Relaxed structures from a DFT study of interstitial C near the interface of nitrided SiO2 on the polar faces of 4H-SiC

They can include metastable forms and reference structures, such as a clean host or a free molecule. Learned potentials proposed many of the starting structures, and made any amorphous part.

A periodic cell (C167H6N26O124Si244, charge -1, net moment 1 μB), relaxed in HSE06:
567
Lattice="10.6704 11.089 0 -11.524 11.089 0 -0.4669 -0.38 26.8402" pbc="T T T"
C -3.529 11.784 0.562
C 7.557 11.782 0.568
C 0.208 7.932 0.707
C -9.497 13.149 0.741
C 1.608 13.155 0.737
C 2.864 18.38 0.713
C -0.21 19.032 0.71
C -0.986 2.917 0.832
C -4.765 6.517 0.779
C 3.323 7.409 0.776
C -1.386 14.027 0.822
C -5.215 17.626 0.751
C 1.106 5.024 0.941
N -2.725 8.782 0.919
N 8.373 8.786 0.919
N -5.689 9.558 0.902
N 5.414 9.578 0.916
N -0.55 10.968 0.926
N 10.542 10.964 0.928
C 0.787 16.149 0.893
N -1.872 5.821 1.047
N -8.646 10.245 0.973
N 2.447 10.273 0.97
N -6.51 12.444 0.956
N 4.58 12.47 0.957
N -4.412 14.69 0.988
N 6.663 14.694 1.004
N -7.289 15.307 1.006
N 3.766 15.374 1.006
N -2.279 16.913 1.032
Si 2.922 5.52 1.169
Si -6.07 7.852 1.315
Si -1.046 9.279 1.316
Si -3.991 10.003 1.281
Si 7.102 10.007 1.289
Si -1.79 12.22 1.33
Si 9.295 12.213 1.335
Si -1.479 20.372 1.32
Si -3.058 7.074 1.436
Si 5.016 7.874 1.363
Si 2.001 8.564 1.355
Si -6.955 10.752 1.394
Si 4.138 10.76 1.392
Si -9.947 11.414 1.382
Si 1.153 11.418 1.386
Si -4.839 12.987 1.367
Si 6.254 12.988 1.377
Si -7.754 13.666 1.394
Si 3.335 13.678 1.393
Si 0.342 14.421 1.448
Si -5.686 15.856 1.433
Si -3.494 18.164 1.417
Si 1.568 19.639 1.36
Si 0.739 3.314 1.479
Si -2.328 4.131 1.461
Si -0.185 6.241 1.515
Si -2.746 15.222 1.453
Si 5.414 15.865 1.464
Si 2.519 16.607 1.451
Si -0.592 17.338 1.492
C 2.881 5.555 3.221
C -6.105 7.771 3.225
C -0.972 9.239 3.23
C -3.969 10.03 3.207
C 7.132 10.028 3.216
C -1.84 12.223 3.232
C 9.255 12.215 3.24
C -1.398 20.323 3.232
C 0.738 3.317 3.335
C -2.268 4.084 3.327
C -3.122 7.059 3.308
C 5.006 7.787 3.256
C 1.988 8.508 3.254
C -6.957 10.728 3.277
C 4.14 10.736 3.278
C -9.947 11.462 3.272
C 1.149 11.471 3.275
C -4.813 12.945 3.258
C 6.284 12.942 3.267
C -7.813 13.667 3.284
C 3.286 13.681 3.285
C 0.32 14.423 3.314
C -2.691 15.177 3.319
C -5.662 15.923 3.305
C 5.429 15.917 3.327
C 2.455 16.653 3.317
C -0.548 17.375 3.341
C -3.548 18.145 3.295
C 1.567 19.583 3.253
C -0.131 6.292 3.357
Si 0.299 1.597 3.91
Si 2.46 3.851 3.894
Si -0.549 4.559 3.942
Si -3.54 5.328 3.941
Si 4.556 6.056 3.88
Si 1.611 6.77 3.885
Si -1.408 7.541 3.929
Si -4.4 8.299 3.88
Si 6.699 8.297 3.89
Si -7.388 9.004 3.885
Si 3.706 9.006 3.886
Si 0.722 9.736 3.891
Si -2.259 10.486 3.859
Si 8.838 10.483 3.866
Si -5.249 11.231 3.893
Si 5.849 11.226 3.898
Si -8.24 11.957 3.911
Si 2.859 11.958 3.911
Si -0.128 12.694 3.901
Si -3.119 13.442 3.901
Si 7.981 13.438 3.909
Si -6.101 14.185 3.9
Si 5.001 14.176 3.917
Si 2.027 14.918 3.93
Si -0.978 15.648 3.938
Si -3.973 16.419 3.931
Si 4.156 17.151 3.925
Si 1.162 17.874 3.925
Si -1.84 18.625 3.919
Si 0.294 20.825 3.889
C 0.298 1.601 5.799
C 2.447 3.836 5.795
C -0.551 4.567 5.819
C -3.541 5.325 5.82
C 4.575 6.06 5.787
C 1.59 6.788 5.795
C -1.413 7.541 5.812
C -4.405 8.284 5.787
C 6.699 8.283 5.794
C -7.388 9.002 5.79
C 3.708 9.007 5.792
C 0.723 9.738 5.788
C -2.263 10.481 5.766
C 8.836 10.477 5.771
C -5.25 11.227 5.794
C 5.848 11.225 5.799
C -8.236 11.959 5.803
C 2.862 11.963 5.804
C -0.129 12.697 5.792
C -3.113 13.44 5.794
C 7.985 13.437 5.801
C -6.092 14.183 5.792
C 5.005 14.181 5.804
C 2.02 14.923 5.812
C -0.976 15.657 5.816
C -3.968 16.414 5.813
C 4.153 17.152 5.809
C 1.16 17.878 5.813
C -1.838 18.625 5.805
C 0.299 20.822 5.787
Si 0.74 3.335 6.408
Si -2.263 4.083 6.415
Si 2.876 5.562 6.407
Si -0.123 6.305 6.408
Si -3.119 7.051 6.427
Si -6.104 7.784 6.427
Si 4.991 7.778 6.415
Si 2.006 8.508 6.421
Si -0.981 9.26 6.42
Si -3.97 10 6.412
Si 7.129 9.997 6.418
Si -6.958 10.729 6.419
Si 4.139 10.727 6.422
Si -9.943 11.456 6.407
Si 1.153 11.458 6.405
Si -1.836 12.199 6.399
Si 9.263 12.195 6.404
Si 6.28 12.946 6.426
Si -4.82 12.951 6.418
Si -7.799 13.693 6.406
Si 3.301 13.688 6.419
Si 0.308 14.423 6.416
Si -2.694 15.174 6.41
Si -5.678 15.916 6.416
Si 5.425 15.911 6.43
Si 2.449 16.651 6.423
Si -0.557 17.392 6.416
Si -3.546 18.137 6.427
Si 1.58 19.601 6.43
Si -1.408 20.345 6.419
C -1.409 1.103 8.283
C 0.737 3.337 8.294
C -2.271 4.089 8.287
C -5.25 4.821 8.318
C 2.878 5.563 8.293
C -0.132 6.31 8.289
C -3.117 7.045 8.319
C -6.105 7.777 8.318
C 4.991 7.776 8.312
C -9.092 8.51 8.328
C 2.004 8.51 8.324
C -0.979 9.262 8.313
C -3.971 9.996 8.306
C 7.126 9.995 8.311
C -6.958 10.726 8.316
C 4.139 10.727 8.319
C -9.94 11.452 8.287
C 1.157 11.454 8.286
C -1.835 12.193 8.278
C -4.819 12.952 8.309
C 6.279 12.951 8.315
C -7.791 13.693 8.289
C 3.306 13.692 8.297
C 0.309 14.426 8.297
C -2.698 15.178 8.283
C -5.678 15.911 8.31
C 2.451 16.651 8.301
C -0.561 17.398 8.293
C -3.543 18.133 8.32
C -1.405 20.348 8.313
Si -1.003 2.838 8.865
Si -3.966 3.592 8.939
Si 1.166 5.097 8.886
Si -1.827 5.805 8.931
Si -4.825 6.546 8.947
Si -2.685 8.773 8.94
Si -5.677 9.496 8.947
Si 5.419 9.493 8.947
Si -11.641 10.983 8.937
Si -0.544 10.984 8.936
Si -3.539 11.719 8.933
Si 7.559 11.718 8.938
Si -6.528 12.457 8.936
Si 4.57 12.454 8.942
Si -9.488 13.168 8.885
Si 1.609 13.166 8.888
Si -1.433 13.927 8.865
Si -4.395 14.684 8.933
Si -7.381 15.417 8.943
Si 0.737 16.185 8.891
Si -2.257 16.893 8.934
Si -5.254 17.635 8.943
Si -3.112 19.861 8.942
Si -7.809 7.279 8.959
Si 3.287 7.277 8.953
Si 0.292 8.021 8.95
Si -8.667 10.235 8.956
Si 2.429 10.233 8.954
Si 3.717 15.415 8.951
Si -0.136 19.11 8.954
C -1.012 2.836 10.714
C 1.166 5.109 10.748
C -9.477 13.156 10.746
C 1.62 13.156 10.748
C -1.439 13.925 10.713
C -3.959 3.598 10.832
C -1.825 5.801 10.833
C -4.822 6.545 10.841
C -2.683 8.781 10.833
C -5.683 9.484 10.846
C 5.413 9.483 10.848
C -11.633 10.992 10.841
C -0.536 10.994 10.84
C -3.536 11.724 10.83
C 7.561 11.723 10.834
C -6.532 12.456 10.831
C 4.566 12.455 10.836
C -4.386 14.688 10.828
C 0.739 16.198 10.751
C -2.252 16.89 10.835
C -5.249 17.634 10.84
C -3.11 19.869 10.835
C -7.818 7.27 10.864
C 3.279 7.27 10.862
C 0.278 8.018 10.859
C -8.674 10.229 10.866
C 2.422 10.229 10.866
C -7.376 15.419 10.854
C 3.72 15.418 10.858
C -0.148 19.107 10.861
Si 0.733 3.336 11.138
Si 0.305 14.424 11.139
Si -1.388 1.145 11.434
Si -2.231 4.065 11.435
Si -3.107 7.049 11.431
Si -3.978 10.001 11.45
Si -1.816 12.234 11.432
Si -4.825 12.964 11.435
Si 6.273 12.963 11.439
Si -2.659 15.153 11.434
Si -3.534 18.137 11.434
Si -5.232 4.823 11.477
Si 2.845 5.541 11.486
Si -0.12 6.277 11.485
Si -6.111 7.752 11.491
Si 4.985 7.751 11.492
Si -9.113 8.496 11.484
Si 1.984 8.495 11.482
Si -0.98 9.282 11.472
Si 7.118 10 11.452
Si -6.957 10.728 11.457
Si 4.139 10.726 11.46
Si -9.934 11.485 11.499
Si 1.163 11.485 11.501
Si -7.819 13.691 11.457
Si 3.277 13.69 11.461
Si -5.659 15.912 11.476
Si 2.417 16.63 11.488
Si -0.548 17.366 11.487
Si -1.407 20.371 11.474
C 0.734 3.33 12.862
C 0.307 14.419 12.863
C -1.37 1.173 13.332
C -3.099 7.061 13.294
C -3.989 10.011 13.335
C 7.108 10.011 13.338
C -6.961 10.714 13.345
C -1.797 12.262 13.33
C -4.841 12.976 13.304
C 6.256 12.976 13.308
C -3.525 18.15 13.298
C -2.194 4.051 13.354
C -5.193 4.833 13.39
C 2.824 5.503 13.425
C -0.129 6.253 13.438
C -6.13 7.722 13.411
C 4.967 7.721 13.415
C -9.13 8.486 13.367
C 1.965 8.486 13.367
C -0.987 9.315 13.38
C 4.135 10.713 13.35
C -7.836 13.704 13.365
C 3.26 13.703 13.369
C -2.621 15.14 13.351
C -5.617 15.922 13.392
C 2.396 16.592 13.424
C -0.555 17.342 13.44
C -1.413 20.403 13.383
C -9.933 11.508 13.486
C 1.164 11.508 13.489
Si 0.358 1.843 13.885
Si -2.691 2.359 13.921
Si 2.21 3.737 13.877
Si -0.373 4.384 13.89
Si -3.434 5.334 13.916
Si -1.421 7.585 13.949
Si -7.414 8.985 13.921
Si 3.681 8.983 13.925
Si -2.296 10.557 13.938
Si 8.802 10.556 13.94
Si -5.27 11.253 13.937
Si 5.827 11.253 13.94
Si -0.07 12.931 13.886
Si -3.118 13.448 13.917
Si 1.782 14.826 13.878
Si -0.801 15.472 13.89
Si -3.857 16.422 13.919
Si -6.547 5.962 14.05
Si -4.398 8.266 13.962
Si 6.698 8.265 13.965
Si -8.19 11.98 13.995
Si 2.907 11.98 14.002
Si -6.103 14.219 13.985
Si 4.994 14.219 13.986
Si -1.846 18.674 13.953
Si 4.552 5.961 14.054
Si 1.565 6.735 14.075
Si -10.379 9.746 14.061
Si 0.715 9.745 14.061
Si 1.14 17.823 14.077
C 0.735 3.301 15.175
C 0.306 14.389 15.175
H -4.385 8.262 15.442
H 6.714 8.261 15.445
O -3.148 5.462 15.529
O -7.611 8.945 15.543
O 3.478 8.943 15.546
O -3.555 16.545 15.53
O -2.708 2.191 15.56
O -2.55 10.744 15.572
O 8.548 10.74 15.573
O -7.885 12.062 15.617
O 3.215 12.065 15.624
O -3.137 13.283 15.555
O 4.553 5.672 15.695
N -1.599 7.785 15.66
N -5.225 11.504 15.678
N 5.872 11.506 15.682
N -6.148 14.195 15.747
N 4.949 14.199 15.747
O 4.119 16.764 15.69
N -2.013 18.869 15.666
N 0.73 9.431 15.805
N 0.312 20.519 15.806
N 1.628 6.801 15.852
N 1.21 17.89 15.854
Si -3.606 11.849 16.182
Si 7.494 11.845 16.184
H 0.719 3.273 16.263
Si -8.965 8.443 16.278
Si 2.122 8.443 16.281
Si -6.469 12.556 16.279
Si 4.632 12.562 16.285
H 0.29 14.361 16.263
Si -2.115 6.329 16.42
Si -2.525 17.412 16.426
O -0.744 5.452 16.676
Si -0.623 8.781 16.688
Si -6.503 15.584 16.735
Si 4.586 15.589 16.729
O -1.153 16.538 16.695
Si -1.038 19.867 16.691
Si 0.602 6.261 17.16
Si 0.194 17.352 17.171
O -4.978 5.187 17.705
O -2.878 6.774 17.742
O 0.024 7.686 17.706
O -5.393 16.268 17.712
O -3.291 17.855 17.747
O -0.388 18.776 17.714
O -8.509 8.443 17.805
O 2.571 8.448 17.809
O -1.319 9.697 17.824
O 7.487 11.949 17.762
O -3.614 11.967 17.759
O -7.587 15.015 17.841
O 3.502 15.021 17.835
O -1.729 20.788 17.824
O -6.629 12.594 17.891
O 4.485 12.612 17.901
Si -4.221 6.355 18.521
Si -4.633 17.436 18.528
O 1.142 5.654 18.583
O 0.754 16.754 18.594
O -5.131 7.684 18.695
O 5.978 7.673 18.699
Si -7.528 13.662 18.745
O 0.265 0.67 18.836
O -0.129 11.741 18.807
Si 3.579 13.677 18.751
O -9.019 13.079 18.943
O 2.1 13.071 18.953
Si -1.074 10.481 19.211
Si -1.509 21.563 19.22
Si -8.631 8.869 19.34
O -5.056 10.348 19.311
O 6.019 10.337 19.31
Si -3.894 11.484 19.265
Si 7.193 11.459 19.263
Si 2.461 8.85 19.353
O -9.04 10.43 19.362
O 2.079 10.42 19.399
Si -9.812 11.84 19.565
Si 1.302 11.831 19.565
Si 5.534 8.835 19.74
Si -5.559 8.853 19.734
O 8.564 10.808 19.767
O -2.512 10.855 19.767
O -3.662 5.809 19.926
O -4.063 16.905 19.935
Si 0.662 6.37 20.001
O -7.15 8.799 19.966
O 3.944 8.757 19.969
Si 0.275 17.467 20.014
O -0.979 6.226 20.08
O 1.421 7.825 20.069
O -4.094 12.831 20.126
O 7.004 12.81 20.122
O -1.357 17.276 20.09
O 1.011 18.933 20.072
O -6.898 13.83 20.209
O 4.197 13.884 20.22
O -0.373 9.838 20.561
O -0.8 20.92 20.567
Si -2.291 5.509 20.734
O -2.157 3.881 20.822
Si -2.696 16.616 20.754
O -2.612 14.99 20.895
O -4.89 8.469 21.143
O 6.213 8.468 21.148
O -10.105 11.969 21.164
O 0.98 11.986 21.156
Si -3.164 2.705 21.317
Si -3.624 13.8 21.347
O 1.132 5.626 21.357
O 0.784 16.768 21.389
Si -6.413 13.65 21.738
Si 4.73 13.711 21.733
Si -10.886 10.699 21.834
Si 0.21 10.709 21.828
O -5.01 14.452 21.889
O 6.142 14.495 21.857
O -2.516 6.093 22.213
O -3.475 10.413 22.151
O 7.615 10.418 22.156
O -6.051 12.118 22.158
O 5.076 12.183 22.155
O -2.873 17.285 22.202
O -2.452 1.838 22.487
Si -4.471 9.202 22.502
Si 6.611 9.211 22.508
O -2.9 12.924 22.503
O -7.587 14.087 22.725
O -0.572 0.07 22.773
O -9.834 9.94 22.805
O 1.268 9.959 22.792
O -0.999 11.17 22.768
O 3.609 14.207 22.766
Si 1.3 5.792 22.956
Si -2.557 11.422 23.002
Si 8.54 11.423 23.003
Si 0.907 16.864 22.993
O 2.246 7.043 23.297
O -5.741 9.799 23.29
O 5.334 9.838 23.261
O -3.724 8.143 23.412
O 7.349 8.164 23.441
O 1.962 4.432 23.464
Si -3.333 6.594 23.492
Si 4.877 11.354 23.532
O 1.456 15.446 23.499
Si -3.712 17.722 23.495
O 1.953 18 23.456
Si -6.218 11.313 23.552
O -4.668 5.703 23.702
O -4.957 16.734 23.704
O -0.077 6.042 23.758
O 3.307 11.384 23.806
O -0.464 17.184 23.768
O -7.776 11.29 23.884
Si 3.236 3.651 24.029
Si 2.793 14.749 24.039
Si 2.086 10.391 24.131
Si -9.056 10.369 24.169
O 4.602 7.209 24.266
Si 3.045 7.535 24.619
O -2.904 11.095 24.565
O 8.183 11.102 24.564
Si 5.347 5.847 24.74
O -6.493 7.324 24.693
O -7.101 15.624 24.666
Si -5.783 5.873 24.847
O -2.416 6.558 24.798
Si -8.089 7.526 24.803
O 2.722 9.1 24.828
O -5.368 11.955 24.792
O 5.712 11.962 24.798
O 3.793 15.779 24.783
O -2.796 17.706 24.804
O -8.543 9.051 24.927
Si -0.947 6.025 25.116
O -9.999 11.239 25.139
O 1.14 11.231 25.134
O -8.89 13.64 25.055
O 2.236 13.647 25.083
Si -1.348 17.14 25.121
O -0.054 2.165 25.242
O -0.454 13.258 25.235
O -2.826 2.349 25.375
O -3.224 13.44 25.366
O -1.17 4.456 25.488
Si -3.909 11.948 25.526
Si 7.174 11.944 25.532
O -1.547 15.563 25.484
Si 1.433 1.673 25.7
Si 1.025 12.747 25.698
Si -1.771 13.999 25.845
Si -1.369 2.898 25.857
O 2.14 17.805 26.145
O 2.461 5.35 26.169
O -4.981 5.882 26.24
C 2.719 6.66 26.176
O -0.27 7.106 26.157
O -5.497 17.144 26.186
O -0.671 18.217 26.162
H 0.364 15.771 26.645
H 0.576 4.609 26.7
